Relaxed structures from a DFT study of Si at the coincidence interface of Ru(0001) with two sheets of graphene

They can include metastable forms and reference structures, such as a clean host or a free molecule. Learned potentials proposed many of the starting structures, and made any amorphous part.

A periodic cell (C64Ru90Si), relaxed in r2SCAN+rVV10 with the first 45 atoms held:
155
Lattice="9.4387 2.3355 0 -6.7419 7.0064 0 -5.3935 1.557 21.6788" pbc="T T T"
C 0.652 2.34 15.32
C -6.762 7.011 15.32
C -4.403 7.597 15.32
C -5.752 7.985 15.275
C -1.706 1.754 15.358
C -3.054 2.145 15.386
C -0.696 2.728 15.373
C 3.01 2.925 15.358
C 1.661 3.314 15.373
C -3.391 3.509 15.397
C 5.372 3.507 15.397
C -4.739 3.899 15.386
C 4.023 3.898 15.386
C -5.076 5.262 15.358
C 3.686 5.261 15.397
C -6.424 5.65 15.373
C -4.065 6.236 15.373
C -8.11 7.398 15.373
C -3.393 8.57 15.373
C -1.033 4.089 15.487
C -2.381 4.481 15.474
C 1.326 4.673 15.488
C 2.339 5.649 15.474
C -2.72 5.847 15.488
C 2.005 7.013 15.487
C -2.046 8.182 15.487
C 0.319 8.764 15.488
C -1.033 9.153 15.474
C -0.021 5.062 15.56
C -0.358 6.428 15.624
C -1.71 6.819 15.56
C 0.657 7.403 15.56
Ru -3.054 1.765 18.671
Ru -7.096 4.091 18.667
Ru -4.411 4.089 18.671
Ru -1.71 4.089 18.667
Ru 1.001 4.087 18.668
Ru 3.694 4.088 18.671
Ru -8.449 6.44 18.668
Ru -5.756 6.429 18.675
Ru -3.065 6.421 18.668
Ru -0.358 6.428 18.653
Ru -7.097 8.766 18.675
Ru -4.402 8.759 18.675
Ru -1.707 8.768 18.667
Ru -0.36 0.194 1.177
Ru -1.709 2.531 1.156
Ru 0.986 2.531 1.16
Ru 3.687 2.532 1.157
Ru 6.382 2.531 1.154
Ru -3.057 4.865 1.158
Ru -0.361 4.867 1.163
Ru 2.337 4.865 1.157
Ru 5.033 4.867 1.156
Ru -4.405 7.201 1.159
Ru -1.708 7.202 1.163
Ru 0.988 7.203 1.157
Ru 3.686 7.201 1.155
Ru 0.987 0.97 3.29
Ru -3.059 3.308 3.288
Ru -0.363 3.304 3.295
Ru 2.336 3.309 3.29
Ru 5.029 3.307 3.287
Ru 7.728 3.305 3.291
Ru -4.405 5.64 3.297
Ru -1.709 5.64 3.294
Ru 0.987 5.636 3.288
Ru 3.687 5.637 3.284
Ru -3.054 7.976 3.287
Ru -0.36 7.976 3.294
Ru 2.337 7.976 3.29
Ru -1.707 2.541 5.41
Ru 0.98 2.538 5.412
Ru 3.681 2.521 5.42
Ru 6.367 2.512 5.407
Ru -0.361 4.848 5.433
Ru -3.064 4.861 5.43
Ru 2.336 4.861 5.422
Ru 5.032 4.857 5.427
Ru -7.106 7.194 5.427
Ru -4.398 7.183 5.407
Ru -1.706 7.197 5.429
Ru 0.971 7.188 5.407
Ru 3.702 7.183 5.407
Ru -1.725 0.975 7.504
Ru 2.331 3.291 7.543
Ru 5.036 3.304 7.548
Ru -5.745 7.966 7.499
Ru -3.06 7.965 7.549
Ru 2.337 7.951 7.501
Ru -3.063 3.291 7.552
Ru -0.354 3.286 7.571
Ru -4.419 5.639 7.558
Ru -1.7 5.638 7.556
Ru 0.981 5.634 7.557
Ru 3.676 5.629 7.557
Ru -0.358 7.975 7.569
Si -7.114 7.178 9.41
Ru -1.685 2.524 9.625
Ru 0.982 2.463 9.637
Ru 3.717 2.519 9.575
Ru -5.767 4.849 9.609
Ru -3.066 4.836 9.572
Ru 2.286 4.825 9.596
Ru -0.361 4.889 9.634
Ru 5.025 4.879 9.636
Ru -4.401 7.174 9.615
Ru -1.738 7.197 9.613
Ru 0.999 7.208 9.583
Ru -0.335 9.542 9.599
C 3.742 2.738 11.802
C 3.393 4.121 11.796
C 2.046 4.535 11.847
C -3.023 4.705 11.797
C -1.994 5.681 11.847
C 1.341 2.158 11.949
C -3.685 2.344 11.912
C -1.331 2.915 11.938
C -2.67 3.321 11.866
C 1.03 3.528 11.86
C -0.319 3.921 11.868
C 4.409 5.099 11.854
C -0.632 5.295 11.914
C -2.323 7.044 11.901
C -3.708 7.419 11.91
C -4.039 8.78 11.868
C -5.388 4.14 12.036
C -4.38 5.101 12.004
C 6.102 3.313 12.128
C -4.722 6.462 12.119
C -1.651 9.356 12.083
C 1.712 5.883 12.192
C 0.372 6.264 12.227
C -1.315 8.002 12.177
C -0.993 1.576 12.302
C 2.717 6.853 12.306
C -6.396 8.203 12.309
C -6.052 6.849 12.396
C -8.743 7.614 12.4
C 0.024 7.615 12.39
C -7.055 5.872 12.508
C 1.032 8.591 12.531
Ru -4.407 2.531 20.713
Ru -1.707 2.535 20.711
Ru -5.755 4.867 20.711
Ru -3.056 4.867 20.709
Ru -0.359 4.871 20.704
Ru 2.342 4.867 20.707
Ru -9.798 7.205 20.711
Ru -7.103 7.204 20.709
Ru -4.404 7.2 20.71
Ru -1.705 7.201 20.704
Ru 0.987 7.203 20.704
Ru -5.752 9.54 20.711
Ru -3.053 9.542 20.709

A periodic cell (C64Ru90Si), relaxed in r2SCAN+rVV10 with the first 45 atoms held:
155
Lattice="9.4387 2.3355 0 -6.7419 7.0064 0 -5.3935 1.557 21.6788" pbc="T T T"
C 0.652 2.34 15.32
C -6.762 7.011 15.32
C -4.403 7.597 15.32
C -5.752 7.985 15.275
C -1.706 1.754 15.358
C -3.054 2.145 15.386
C -0.696 2.728 15.373
C 3.01 2.925 15.358
C 1.661 3.314 15.373
C -3.391 3.509 15.397
C 5.372 3.507 15.397
C -4.739 3.899 15.386
C 4.023 3.898 15.386
C -5.076 5.262 15.358
C 3.686 5.261 15.397
C -6.424 5.65 15.373
C -4.065 6.236 15.373
C -8.11 7.398 15.373
C -3.393 8.57 15.373
C -1.033 4.089 15.487
C -2.381 4.481 15.474
C 1.326 4.673 15.488
C 2.339 5.649 15.474
C -2.72 5.847 15.488
C 2.005 7.013 15.487
C -2.046 8.182 15.487
C 0.319 8.764 15.488
C -1.033 9.153 15.474
C -0.021 5.062 15.56
C -0.358 6.428 15.624
C -1.71 6.819 15.56
C 0.657 7.403 15.56
Ru -3.054 1.765 18.671
Ru -7.096 4.091 18.667
Ru -4.411 4.089 18.671
Ru -1.71 4.089 18.667
Ru 1.001 4.087 18.668
Ru 3.694 4.088 18.671
Ru -8.449 6.44 18.668
Ru -5.756 6.429 18.675
Ru -3.065 6.421 18.668
Ru -0.358 6.428 18.653
Ru -7.097 8.766 18.675
Ru -4.402 8.759 18.675
Ru -1.707 8.768 18.667
Ru -0.358 0.202 1.171
Ru -1.705 2.536 1.176
Ru 0.99 2.538 1.171
Ru 3.685 2.537 1.176
Ru 6.383 2.54 1.16
Ru -3.056 4.871 1.161
Ru -0.361 4.873 1.164
Ru 2.341 4.873 1.16
Ru 5.035 4.873 1.157
Ru -4.402 7.209 1.172
Ru -1.705 7.212 1.164
Ru 0.993 7.207 1.164
Ru 3.688 7.211 1.176
Ru 0.991 0.98 3.329
Ru -3.054 3.317 3.297
Ru -0.358 3.316 3.296
Ru 2.338 3.319 3.295
Ru 5.037 3.316 3.297
Ru 7.731 3.313 3.295
Ru -4.399 5.652 3.295
Ru -1.706 5.651 3.294
Ru 0.992 5.651 3.293
Ru 3.688 5.651 3.297
Ru -3.053 7.988 3.297
Ru -0.357 7.988 3.294
Ru 2.34 7.986 3.296
Ru -1.716 2.542 5.43
Ru 0.992 2.521 5.435
Ru 3.697 2.544 5.429
Ru 6.384 2.538 5.426
Ru -3.055 4.872 5.426
Ru -0.352 4.873 5.428
Ru 2.34 4.873 5.426
Ru 5.036 4.873 5.423
Ru -7.085 7.217 5.435
Ru -4.418 7.215 5.435
Ru -1.709 7.204 5.429
Ru 0.989 7.213 5.429
Ru 3.689 7.197 5.43
Ru -0.378 3.31 7.55
Ru -1.71 0.996 7.553
Ru -3.053 3.335 7.564
Ru 2.357 3.311 7.553
Ru 5.054 3.305 7.564
Ru -4.414 5.639 7.553
Ru -1.701 5.636 7.569
Ru 3.67 5.641 7.564
Ru 1.002 5.662 7.569
Si -5.751 7.986 7.628
Ru -3.048 8.007 7.551
Ru -0.372 7.99 7.569
Ru 2.356 7.97 7.551
Ru 0.972 2.545 9.592
Ru 2.333 4.846 9.618
Ru -3.071 4.891 9.617
Ru -0.349 4.877 9.575
Ru 5.036 4.872 9.58
Ru -7.095 7.186 9.594
Ru -4.385 7.221 9.594
Ru -1.704 7.198 9.575
Ru 0.983 7.212 9.575
Ru -0.331 9.551 9.618
Ru 3.707 2.535 9.655
Ru -1.712 2.554 9.655
Ru -5.761 4.856 9.657
C -4.397 2.534 11.807
C -5.41 6.621 11.842
C -7.092 8.374 11.841
C -4.732 8.954 11.843
C -1.702 1.759 11.866
C 0.664 2.366 11.87
C 3.024 2.922 11.868
C -3.372 3.518 11.9
C 5.382 3.489 11.904
C -5.074 5.255 11.866
C 3.677 5.265 11.903
C -6.782 7 11.872
C -4.375 7.577 11.871
C -2.014 3.132 11.965
C -6.106 4.299 11.968
C 2.66 4.306 11.962
C -3.693 4.879 11.959
C -9.46 7.759 11.962
C -2.373 9.513 11.97
C 0.329 3.716 12.208
C -7.784 6.035 12.21
C -3.038 7.192 12.208
C -1.011 4.102 12.265
C 1.332 4.687 12.286
C -2.699 5.838 12.284
C 1.992 7.017 12.269
C -2.035 8.16 12.268
C 0.314 8.753 12.287
C -1.36 5.449 12.477
C 0.999 6.041 12.48
C -0.693 7.788 12.479
C -0.351 6.426 12.594
Ru -4.403 2.536 20.727
Ru -1.708 2.54 20.711
Ru -5.754 4.868 20.711
Ru -3.055 4.868 20.709
Ru -0.36 4.872 20.708
Ru 2.341 4.873 20.709
Ru -9.799 7.208 20.709
Ru -7.102 7.207 20.714
Ru -4.402 7.205 20.714
Ru -1.705 7.208 20.708
Ru 0.991 7.205 20.708
Ru -5.751 9.544 20.714
Ru -3.051 9.541 20.711

A periodic cell (C64Ru91Si), relaxed in r2SCAN+rVV10 with the first 45 atoms held:
156
Lattice="9.4387 2.3355 0 -6.7419 7.0064 0 -5.3935 1.557 21.6788" pbc="T T T"
C 0.652 2.34 15.32
C -6.762 7.011 15.32
C -4.403 7.597 15.32
C -5.752 7.985 15.275
C -1.706 1.754 15.358
C -3.054 2.145 15.386
C -0.696 2.728 15.373
C 3.01 2.925 15.358
C 1.661 3.314 15.373
C -3.391 3.509 15.397
C 5.372 3.507 15.397
C -4.739 3.899 15.386
C 4.023 3.898 15.386
C -5.076 5.262 15.358
C 3.686 5.261 15.397
C -6.424 5.65 15.373
C -4.065 6.236 15.373
C -8.11 7.398 15.373
C -3.393 8.57 15.373
C -1.033 4.089 15.487
C -2.381 4.481 15.474
C 1.326 4.673 15.488
C 2.339 5.649 15.474
C -2.72 5.847 15.488
C 2.005 7.013 15.487
C -2.046 8.182 15.487
C 0.319 8.764 15.488
C -1.033 9.153 15.474
C -0.021 5.062 15.56
C -0.358 6.428 15.624
C -1.71 6.819 15.56
C 0.657 7.403 15.56
Ru -3.054 1.765 18.671
Ru -7.096 4.091 18.667
Ru -4.411 4.089 18.671
Ru -1.71 4.089 18.667
Ru 1.001 4.087 18.668
Ru 3.694 4.088 18.671
Ru -8.449 6.44 18.668
Ru -5.756 6.429 18.675
Ru -3.065 6.421 18.668
Ru -0.358 6.428 18.653
Ru -7.097 8.766 18.675
Ru -4.402 8.759 18.675
Ru -1.707 8.768 18.667
Ru -0.365 0.201 1.148
Ru -1.713 2.538 1.148
Ru 0.986 2.54 1.149
Ru 6.377 2.538 1.149
Ru -3.06 4.871 1.147
Ru 5.029 4.872 1.144
Ru -4.407 7.21 1.146
Ru -1.71 7.21 1.147
Ru 3.682 7.206 1.147
Ru 3.684 2.541 1.152
Ru -0.364 4.874 1.161
Ru 2.332 4.875 1.15
Ru 0.985 7.207 1.153
Ru 0.984 0.976 3.271
Ru -3.067 3.313 3.27
Ru -0.366 3.315 3.277
Ru 2.334 3.324 3.28
Ru 5.028 3.318 3.277
Ru 7.722 3.309 3.27
Ru 3.68 5.65 3.276
Ru -4.414 5.656 3.267
Ru -1.714 5.652 3.278
Ru 0.981 5.651 3.278
Ru -3.069 7.994 3.27
Ru -0.363 7.987 3.283
Ru 2.331 7.988 3.277
Ru -1.748 2.52 5.378
Ru 1.014 2.529 5.371
Ru 3.673 2.546 5.415
Ru 6.376 2.536 5.414
Ru -3.098 4.851 5.376
Ru -0.37 4.873 5.404
Ru 2.332 4.868 5.412
Ru 5.035 4.873 5.416
Ru -7.108 7.221 5.402
Ru -4.413 7.207 5.402
Ru -1.721 7.239 5.364
Ru 0.974 7.219 5.409
Ru 3.674 7.21 5.386
Ru -0.363 3.229 7.424
Ru -1.793 5.705 7.42
Ru -1.713 0.961 7.542
Ru -3.055 3.313 7.529
Ru -4.429 5.666 7.529
Ru 0.981 5.651 7.52
Ru 3.686 5.662 7.528
Ru -5.749 8.016 7.534
Ru -3.054 7.999 7.542
Ru -0.384 7.977 7.542
Ru 2.347 7.998 7.519
Ru 2.328 3.323 7.552
Ru 5.023 3.307 7.552
Si -0.785 4.634 9.164
Ru 1.009 7.312 9.542
Ru -5.754 4.863 9.589
Ru -3.164 4.875 9.614
Ru 2.414 4.871 9.559
Ru 5.026 4.883 9.569
Ru -7.087 7.191 9.606
Ru -1.682 7.155 9.605
Ru -4.385 7.255 9.589
Ru -0.333 9.525 9.611
Ru -1.751 2.488 9.651
Ru 3.704 2.547 9.656
Ru 0.948 2.631 9.66
Ru 0.334 5.371 10.884
C -4.308 2.496 11.836
C -5.313 6.568 11.834
C -4.269 7.535 11.817
C -6.987 8.33 11.844
C -1.598 1.717 11.857
C 0.773 2.326 11.917
C 5.49 3.447 11.913
C -3.267 3.476 11.869
C -3.592 4.84 11.917
C -4.989 5.199 11.918
C -6.684 6.949 11.908
C -4.619 8.923 11.87
C 3.135 2.891 12.004
C -1.91 3.09 11.956
C -9.352 7.707 11.952
C -2.261 9.474 12.006
C 3.802 5.22 12.212
C -2.925 7.151 12.166
C -5.976 4.251 12.275
C 2.814 4.251 12.298
C -2.598 5.801 12.265
C -1.918 8.119 12.276
C 0.444 3.653 12.37
C -0.912 4.05 12.357
C -7.665 6.003 12.362
C 0.43 8.722 12.373
C 1.471 4.628 12.582
C -1.269 5.409 12.562
C 2.143 6.997 12.575
C -0.587 7.77 12.569
C -0.242 6.406 12.748
C 1.143 6.017 12.803
Ru -4.407 2.536 20.708
Ru -1.711 2.539 20.705
Ru -5.756 4.871 20.705
Ru -3.058 4.87 20.704
Ru -0.36 4.873 20.698
Ru 2.338 4.871 20.703
Ru -9.8 7.208 20.705
Ru -7.104 7.206 20.703
Ru -4.407 7.204 20.7
Ru -1.707 7.205 20.7
Ru 0.986 7.206 20.698
Ru -5.752 9.544 20.705
Ru -3.054 9.541 20.708

A slab (C64Ru90Si), relaxed in r2SCAN+rVV10 with the first 45 atoms held:
155
Lattice="9.4387 2.3355 0 -6.7419 7.0064 0 0 0 32.23" pbc="T T F"
C 0.99 0.979 9.718
C 2.339 0.591 9.763
C 3.349 1.564 9.815
C 0.652 2.34 9.763
C 9.419 2.34 9.763
C -0.696 2.728 9.815
C 8.071 2.727 9.815
C 3.01 2.925 9.8
C 1.661 3.314 9.815
C 5.372 3.507 9.839
C 4.023 3.898 9.829
C 7.733 4.089 9.8
C 6.385 4.48 9.829
C 3.686 5.261 9.839
C 6.048 5.844 9.839
C -4.065 6.236 9.815
C 4.7 6.234 9.829
C 4.363 7.597 9.8
C 3.015 7.985 9.815
C 4.696 1.176 9.93
C 7.061 1.758 9.931
C 5.709 2.147 9.916
C -1.033 4.089 9.93
C -2.381 4.481 9.916
C 1.326 4.673 9.931
C 2.339 5.649 9.916
C -2.72 5.847 9.931
C 2.005 7.013 9.93
C -0.021 5.062 10.002
C -1.71 6.819 10.002
C 0.657 7.403 10.002
C -0.358 6.428 10.066
Ru -0.355 1.76 13.117
Ru 2.34 1.753 13.117
Ru 5.035 1.762 13.11
Ru -1.71 4.089 13.11
Ru 1.001 4.087 13.111
Ru 3.694 4.088 13.114
Ru 6.385 4.1 13.114
Ru -5.756 6.429 13.117
Ru -3.065 6.421 13.111
Ru -0.358 6.428 13.096
Ru 2.343 6.426 13.11
Ru 5.028 6.424 13.114
Ru 0.99 8.775 13.111
C 0.06 0.05 6.473
C 2.42 0.634 6.476
C 4.78 1.218 6.506
C -0.277 1.413 6.473
C -1.625 1.802 6.485
C 7.14 1.802 6.503
C 2.083 1.997 6.475
C 0.735 2.386 6.476
C 4.443 2.581 6.494
C 3.094 2.97 6.485
C -1.962 3.164 6.495
C 6.802 3.164 6.492
C -3.31 3.554 6.496
C 5.454 3.554 6.494
C 0.398 3.748 6.496
C -0.951 4.137 6.507
C 2.757 4.332 6.493
C 1.409 4.721 6.504
C -3.648 4.916 6.496
C 5.117 4.916 6.492
C -4.996 5.305 6.485
C 3.769 5.305 6.494
C -1.288 5.5 6.52
C -2.636 5.889 6.508
C 1.072 6.084 6.516
C -0.276 6.473 6.525
C -5.333 6.668 6.473
C 3.431 6.668 6.492
C 2.083 7.057 6.502
C -2.974 7.252 6.498
C -0.614 7.835 6.517
C 1.746 8.419 6.492
Ru -1.707 2.538 15.159
Ru 0.992 2.536 15.156
Ru 3.691 2.535 15.16
Ru 6.383 2.537 15.159
Ru 9.081 2.534 15.152
Ru -3.056 4.869 15.157
Ru -0.357 4.872 15.15
Ru 2.341 4.869 15.158
Ru 5.036 4.87 15.165
Ru -4.405 7.202 15.152
Ru -1.704 7.205 15.152
Ru 0.99 7.205 15.151
Ru 3.686 7.207 15.155
Ru -0.357 1.756 17.285
Ru 2.337 1.755 17.285
Ru 5.037 1.753 17.285
Ru -1.706 4.093 17.288
Ru 0.989 4.093 17.288
Ru 3.685 4.09 17.288
Ru 6.384 4.092 17.288
Ru -5.753 6.426 17.304
Ru -3.055 6.426 17.284
Ru -0.358 6.426 17.285
Ru 2.335 6.428 17.284
Ru 5.036 6.428 17.287
Ru 0.99 8.759 17.284
Ru -1.708 2.535 19.42
Ru 0.99 2.534 19.429
Ru 3.689 2.536 19.421
Ru 6.38 2.534 19.421
Ru 9.08 2.532 19.42
Ru -3.055 4.869 19.43
Ru -0.359 4.869 19.424
Ru 2.337 4.867 19.42
Ru 5.036 4.866 19.421
Ru -4.404 7.205 19.42
Ru -1.705 7.205 19.42
Ru 0.988 7.204 19.43
Ru 3.687 7.205 19.42
Ru -0.358 1.762 21.549
Ru 2.337 1.764 21.55
Ru -3.051 6.424 21.548
Ru 2.332 6.425 21.548
Ru 5.042 6.424 21.55
Ru 5.033 1.756 21.564
Ru -1.713 4.091 21.563
Ru 0.992 4.086 21.563
Ru 3.687 4.093 21.564
Ru 6.384 4.09 21.564
Ru -5.752 6.427 21.563
Ru -0.356 6.433 21.563
Ru 0.984 8.758 21.55
Ru 9.083 2.533 23.649
Ru -4.407 7.204 23.648
Ru 3.687 7.21 23.649
Ru -1.703 2.533 23.697
Ru 0.988 2.539 23.693
Ru 3.688 2.527 23.697
Ru 6.39 2.54 23.698
Ru -3.051 4.87 23.693
Ru -0.359 4.871 23.688
Ru 2.338 4.874 23.697
Ru 5.027 4.873 23.698
Ru -1.709 7.203 23.697
Ru 0.987 7.202 23.693
Ru -0.365 1.752 25.743
Ru 2.336 1.756 25.741
Ru 5.083 1.759 25.737
Ru 3.664 4.048 25.738
Ru -1.685 4.062 25.741
Ru 1.004 4.126 25.741
Ru 6.356 4.135 25.738
Si -5.752 6.427 25.723
Ru -3.056 6.435 25.743
Ru -0.394 6.424 25.742
Ru 2.344 6.425 25.742
Ru 5.036 6.43 25.742
Ru 0.99 8.763 25.742

A slab (C64Ru91Si), relaxed in r2SCAN+rVV10 with the first 45 atoms held:
156
Lattice="9.4387 2.3355 0 -6.7419 7.0064 0 0 0 32.23" pbc="T T F"
C 0.99 0.979 9.718
C 2.339 0.591 9.763
C 3.349 1.564 9.815
C 0.652 2.34 9.763
C 9.419 2.34 9.763
C -0.696 2.728 9.815
C 8.071 2.727 9.815
C 3.01 2.925 9.8
C 1.661 3.314 9.815
C 5.372 3.507 9.839
C 4.023 3.898 9.829
C 7.733 4.089 9.8
C 6.385 4.48 9.829
C 3.686 5.261 9.839
C 6.048 5.844 9.839
C -4.065 6.236 9.815
C 4.7 6.234 9.829
C 4.363 7.597 9.8
C 3.015 7.985 9.815
C 4.696 1.176 9.93
C 7.061 1.758 9.931
C 5.709 2.147 9.916
C -1.033 4.089 9.93
C -2.381 4.481 9.916
C 1.326 4.673 9.931
C 2.339 5.649 9.916
C -2.72 5.847 9.931
C 2.005 7.013 9.93
C -0.021 5.062 10.002
C -1.71 6.819 10.002
C 0.657 7.403 10.002
C -0.358 6.428 10.066
Ru -0.355 1.76 13.117
Ru 2.34 1.753 13.117
Ru 5.035 1.762 13.11
Ru -1.71 4.089 13.11
Ru 1.001 4.087 13.111
Ru 3.694 4.088 13.114
Ru 6.385 4.1 13.114
Ru -5.756 6.429 13.117
Ru -3.065 6.421 13.111
Ru -0.358 6.428 13.096
Ru 2.343 6.426 13.11
Ru 5.028 6.424 13.114
Ru 0.99 8.775 13.111
Si -1.051 1.567 4.329
C -0.36 1.369 6.294
C 7.692 4.104 6.298
C 9.401 2.328 6.433
C 0.647 2.362 6.433
C -2.069 3.146 6.448
C 6.686 3.112 6.449
C 2.318 0.596 6.489
C 7.03 1.758 6.524
C 1.984 1.964 6.487
C 4.339 2.539 6.539
C 2.993 2.935 6.53
C 5.349 3.51 6.506
C 0.303 3.716 6.515
C -1.056 4.108 6.523
C 2.658 4.293 6.542
C -3.749 4.881 6.539
C 5.014 4.878 6.503
C 3.672 5.265 6.535
C 6.026 5.857 6.505
C -5.435 6.623 6.487
C 3.332 6.628 6.543
C -3.081 7.215 6.538
C 4.339 7.599 6.53
C 1.646 8.372 6.515
C 4.674 1.18 6.556
C 1.309 4.682 6.564
C -1.393 5.462 6.579
C -2.742 5.852 6.555
C 0.967 6.046 6.592
C -0.376 6.434 6.6
C 1.984 7.018 6.564
C -0.719 7.798 6.579
Ru -1.706 2.537 15.158
Ru 0.993 2.536 15.156
Ru 3.69 2.534 15.158
Ru 6.384 2.536 15.157
Ru 9.079 2.535 15.156
Ru -3.055 4.869 15.157
Ru -0.357 4.872 15.151
Ru 2.341 4.87 15.157
Ru 5.036 4.87 15.163
Ru -4.402 7.204 15.156
Ru -1.704 7.204 15.151
Ru 0.989 7.205 15.151
Ru 3.686 7.204 15.158
Ru -0.358 1.757 17.288
Ru 2.339 1.756 17.288
Ru 5.036 1.754 17.287
Ru -1.706 4.093 17.287
Ru 0.989 4.093 17.287
Ru 3.686 4.091 17.29
Ru 6.384 4.091 17.29
Ru -5.752 6.427 17.288
Ru -3.054 6.427 17.287
Ru -0.358 6.427 17.284
Ru 2.337 6.427 17.287
Ru 5.035 6.428 17.29
Ru 0.989 8.761 17.287
Ru -1.707 2.534 19.422
Ru 0.99 2.534 19.421
Ru 3.687 2.533 19.422
Ru 6.384 2.533 19.422
Ru 9.08 2.533 19.421
Ru -3.055 4.869 19.422
Ru -0.358 4.869 19.422
Ru 2.338 4.869 19.422
Ru 5.035 4.869 19.423
Ru -4.403 7.204 19.421
Ru -1.706 7.204 19.422
Ru 0.99 7.204 19.422
Ru 3.686 7.204 19.422
Ru -0.358 1.756 21.558
Ru 2.338 1.756 21.558
Ru 5.035 1.756 21.559
Ru -1.706 4.092 21.559
Ru 0.99 4.091 21.559
Ru 3.687 4.091 21.559
Ru 6.384 4.092 21.559
Ru -5.752 6.427 21.558
Ru -3.055 6.427 21.559
Ru -0.358 6.427 21.558
Ru 2.338 6.427 21.559
Ru 5.035 6.427 21.559
Ru 0.99 8.763 21.559
Ru -1.705 2.535 23.689
Ru 0.991 2.535 23.689
Ru 3.688 2.535 23.689
Ru 6.385 2.534 23.689
Ru 9.082 2.535 23.689
Ru -3.054 4.87 23.689
Ru -0.357 4.87 23.689
Ru 2.34 4.87 23.689
Ru 5.036 4.87 23.689
Ru -4.402 7.205 23.689
Ru -1.705 7.205 23.689
Ru 0.991 7.206 23.689
Ru 3.688 7.206 23.689
Ru -0.358 1.757 25.733
Ru 2.339 1.757 25.733
Ru 5.036 1.757 25.733
Ru -1.706 4.093 25.733
Ru 0.991 4.093 25.733
Ru 3.688 4.093 25.733
Ru 6.384 4.093 25.733
Ru -5.751 6.428 25.733
Ru -3.054 6.428 25.733
Ru -0.358 6.428 25.733
Ru 2.339 6.428 25.733
Ru 5.036 6.428 25.733
Ru 0.991 8.764 25.733

A slab (C64Ru91Si, net moment 1.7 μB), relaxed in r2SCAN+rVV10 with the first 45 atoms held:
156
Lattice="9.4387 2.3355 0 -6.7419 7.0064 0 0 0 32.23" pbc="T T F"
C 0.99 0.979 9.718
C 2.339 0.591 9.763
C 3.349 1.564 9.815
C 0.652 2.34 9.763
C 9.419 2.34 9.763
C -0.696 2.728 9.815
C 8.071 2.727 9.815
C 3.01 2.925 9.8
C 1.661 3.314 9.815
C 5.372 3.507 9.839
C 4.023 3.898 9.829
C 7.733 4.089 9.8
C 6.385 4.48 9.829
C 3.686 5.261 9.839
C 6.048 5.844 9.839
C -4.065 6.236 9.815
C 4.7 6.234 9.829
C 4.363 7.597 9.8
C 3.015 7.985 9.815
C 4.696 1.176 9.93
C 7.061 1.758 9.931
C 5.709 2.147 9.916
C -1.033 4.089 9.93
C -2.381 4.481 9.916
C 1.326 4.673 9.931
C 2.339 5.649 9.916
C -2.72 5.847 9.931
C 2.005 7.013 9.93
C -0.021 5.062 10.002
C -1.71 6.819 10.002
C 0.657 7.403 10.002
C -0.358 6.428 10.066
Ru -0.355 1.76 13.117
Ru 2.34 1.753 13.117
Ru 5.035 1.762 13.11
Ru -1.71 4.089 13.11
Ru 1.001 4.087 13.111
Ru 3.694 4.088 13.114
Ru 6.385 4.1 13.114
Ru -5.756 6.429 13.117
Ru -3.065 6.421 13.111
Ru -0.358 6.428 13.096
Ru 2.343 6.426 13.11
Ru 5.028 6.424 13.114
Ru 0.99 8.775 13.111
Si -1.083 1.541 4.204
C -0.406 1.346 6.336
C 7.661 4.077 6.346
C 0.605 2.333 6.442
C 2.62 9.314 6.444
C 2.28 0.571 6.484
C 4.637 1.155 6.543
C 6.994 1.735 6.526
C 1.945 1.936 6.483
C 4.301 2.515 6.528
C 2.955 2.908 6.519
C -2.106 3.115 6.46
C 6.652 3.09 6.461
C 5.311 3.487 6.504
C 0.262 3.689 6.515
C -1.093 4.08 6.524
C 2.619 4.268 6.532
C -3.788 4.854 6.528
C 4.977 4.852 6.5
C 3.632 5.24 6.526
C -2.779 5.826 6.543
C 5.988 5.829 6.504
C -5.473 6.599 6.485
C 3.293 6.603 6.533
C -3.118 7.189 6.527
C 4.302 7.575 6.52
C 1.607 8.35 6.517
C 1.27 4.658 6.555
C -1.43 5.437 6.568
C 0.93 6.02 6.581
C -0.416 6.409 6.587
C 1.944 6.992 6.557
C -0.756 7.772 6.569
Ru -1.706 2.537 15.158
Ru 0.993 2.536 15.156
Ru 3.69 2.534 15.158
Ru 6.384 2.536 15.157
Ru 9.079 2.535 15.156
Ru -3.055 4.869 15.157
Ru -0.357 4.872 15.151
Ru 2.341 4.87 15.157
Ru 5.036 4.87 15.163
Ru -4.402 7.204 15.156
Ru -1.704 7.204 15.151
Ru 0.989 7.205 15.151
Ru 3.686 7.204 15.158
Ru -0.358 1.757 17.288
Ru 2.339 1.756 17.288
Ru 5.036 1.754 17.287
Ru -1.706 4.093 17.287
Ru 0.989 4.093 17.287
Ru 3.686 4.091 17.29
Ru 6.384 4.091 17.29
Ru -5.752 6.427 17.289
Ru -3.054 6.427 17.287
Ru -0.358 6.427 17.284
Ru 2.337 6.427 17.287
Ru 5.035 6.428 17.29
Ru 0.989 8.761 17.287
Ru -1.707 2.534 19.422
Ru 0.99 2.534 19.421
Ru 3.687 2.533 19.422
Ru 6.384 2.533 19.422
Ru 9.08 2.533 19.421
Ru -3.055 4.869 19.422
Ru -0.358 4.869 19.422
Ru 2.338 4.869 19.422
Ru 5.035 4.869 19.423
Ru -4.403 7.204 19.421
Ru -1.706 7.204 19.422
Ru 0.99 7.204 19.422
Ru 3.686 7.204 19.422
Ru -0.358 1.756 21.558
Ru 2.338 1.756 21.558
Ru 5.035 1.756 21.559
Ru -1.706 4.092 21.559
Ru 0.99 4.091 21.559
Ru 3.687 4.091 21.559
Ru 6.384 4.092 21.559
Ru -5.752 6.427 21.559
Ru -3.055 6.427 21.559
Ru -0.358 6.427 21.558
Ru 2.338 6.427 21.559
Ru 5.035 6.427 21.559
Ru 0.99 8.763 21.559
Ru -1.705 2.535 23.689
Ru 0.991 2.535 23.689
Ru 3.688 2.535 23.689
Ru 6.385 2.534 23.689
Ru 9.082 2.535 23.689
Ru -3.054 4.87 23.689
Ru -0.357 4.87 23.689
Ru 2.34 4.87 23.689
Ru 5.036 4.87 23.689
Ru -4.402 7.205 23.689
Ru -1.705 7.205 23.689
Ru 0.991 7.205 23.689
Ru 3.688 7.206 23.689
Ru -0.358 1.757 25.733
Ru 2.339 1.757 25.733
Ru 5.036 1.757 25.733
Ru -1.706 4.093 25.733
Ru 0.991 4.093 25.733
Ru 3.688 4.093 25.733
Ru 6.384 4.093 25.733
Ru -5.751 6.428 25.733
Ru -3.054 6.428 25.733
Ru -0.358 6.428 25.733
Ru 2.339 6.428 25.733
Ru 5.036 6.428 25.733
Ru 0.991 8.764 25.733
